[DFT (LDA)] AgSbSe (C2/m, no. 12): DOS within ~0.2 eV of EF = 0.206 states/eV per atom
[hybrid DFT (HSE06)] chromium phosphide (CrP) (I41md, no. 109), fixed VP cell: DOS within ~0.2 eV of EF = 0.309 states/eV per atom, near-EF spin polarization = -24.61 %, maximum site-projected spin moment = 1.690 Bohr magnetons
[DFT-PBEsol] AuGe2NiY (I-4m2, no. 119): DOS within ~0.2 eV of EF = 0.409 states/eV per atom, Hill-averaged shear modulus GH = 39.58 GPa, Young's modulus E in the Hill approximation = 107.1 GPa, elastic stiffness coefficient c11 = 164.3 GPa, elastic stiffness coefficient c12 = 78.77 GPa, elastic stiffness coefficient c13 = 105.3 GPa
[DFT (r2SCAN)] Au2Nb2Sr (I4/mmm, no. 139): DOS within ~0.2 eV of EF = 0.989 states/eV per atom
[HISS] GaSiTi (Cmcm, no. 63), (001) in-plane biaxial strain of +2.4%, no out-of-plane cell relaxation: DOS within ~0.2 eV of EF = 0.310 states/eV per atom, energy difference ΔE with respect to the unstrained lattice = 15.64 meV atom⁻¹, average in-plane normal stress (+ tensile, − compressive) = 6.832 GPa
[rev-vdW-DF2] Mo6NbV (P4/mmm, no. 123): DOS within ~0.2 eV of EF = 0.517 states/eV per atom
[HISS] PdTa (P4/nmm, no. 129), uniaxial strain ε = -1.6% along [100]: DOS within ~0.2 eV of EF = 0.334 states/eV per atom, mean Fermi speed = 6.410 10⁵ m/s, energy difference ΔE with respect to the unstrained lattice = 2.379 meV atom⁻¹, σ (uniaxial, tension positive) = -3.053 GPa
[AM05] GaMgPt2 (P4/mmm, no. 123): DOS within ~0.2 eV of EF = 0.293 states/eV per atom
[AM05] AlMg3Y3Zn2 (P-62m, no. 189) (remark: doubtful: it relaxed to a cell whose proportions differ from the given one's by over 8%): DOS within ~0.2 eV of EF = 0.750 states/eV per atom
[DFT (r2SCAN)] LiRhIn2 (Fm-3m): DOS within ~0.2 eV of EF = 0.351 states/eV per atom, mean Fermi speed = 9.537 10⁵ m/s, free-carrier plasma energy averaged over all directions = 7.157 eV, (ρλ)_avg over directions = 9.455 10⁻¹⁶ Ω m²
[r²SCAN-L] Ni3In (Pm-3m), +2% uniaxial strain along [110]: DOS within ~0.2 eV of EF = 0.825 states/eV per atom, mean Fermi speed = 2.648 10⁵ m/s, near-EF spin polarization = -62.47 %, maximum site-projected spin moment = 0.309 Bohr magnetons
[DFT (r2SCAN)] Ti2InC (P63/mmc), +3.6% biaxial strain in the (10-10) plane: DOS within ~0.2 eV of EF = 0.314 states/eV per atom, energy difference ΔE with respect to the unstrained lattice = 34.77 meV atom⁻¹, average in-plane normal stress (+ tensile, − compressive) = 9.595 GPa
[rMS-RPBEl] TiPt6Pd (P4/mmm), at 15 GPa: DOS within ~0.2 eV of EF = 0.835 states/eV per atom
[LDA (VWN)] TiAl3-type Pd3V, (001) biaxial strain, ε = -1%: DOS within ~0.2 eV of EF = 0.904 states/eV per atom, mean Fermi speed = 2.805 10⁵ m/s, maximum site-projected spin moment = 0.000 Bohr magnetons
[WC] MgTaRu2 (Fm-3m): DOS within ~0.2 eV of EF = 0.750 states/eV per atom, mean Fermi speed = 4.100 10⁵ m/s
[hybrid DFT (HSE06)] TaNbWRu (P4mm): DOS within ~0.2 eV of EF = 0.278 states/eV per atom, mean Fermi speed = 4.787 10⁵ m/s, Hill-averaged shear modulus GH = 115.3 GPa, Young's modulus E in the Hill approximation = 302.1 GPa, elastic stiffness coefficient c11 = 486.9 GPa, elastic stiffness coefficient c12 = 162.2 GPa
[DFT (LDA)] IrRh (P-3m1, no. 164): DOS within ~0.2 eV of EF = 1.348 states/eV per atom, mean Fermi speed = 4.494 10⁵ m/s
[hybrid DFT (HSE06)] Ga4N3As (P3m1), -1.5% biaxial strain in the (10-10) plane: DOS within ~0.2 eV of EF = 0.044 states/eV per atom
[hybrid DFT (HSE06)] BaLaCu2Sn2 (P-3m1): DOS within ~0.2 eV of EF = 0.322 states/eV per atom
[SCAN] AlCuGa2La (Imm2, no. 44), fixed LaPtGa2Al cell: DOS within ~0.2 eV of EF = 0.269 states/eV per atom
[DFT (LDA)] Al2GaY (P4/mmm, no. 123): DOS within ~0.2 eV of EF = 0.373 states/eV per atom
[hybrid DFT (HSE06)] HgNb3 (Pm-3n, no. 223): DOS within ~0.2 eV of EF = 1.243 states/eV per atom, elastic stiffness coefficient c11 = 247.0 GPa, elastic stiffness coefficient c12 = 140.9 GPa, elastic stiffness coefficient c44 = -6.41 GPa
[LDA (VWN)] L11 CuPt, pressure: 3 GPa: DOS within ~0.2 eV of EF = 0.426 states/eV per atom, mean Fermi speed = 7.374 10⁵ m/s
[rSCAN] AgCaGa2Si (Imm2, no. 44): DOS within ~0.2 eV of EF = 0.201 states/eV per atom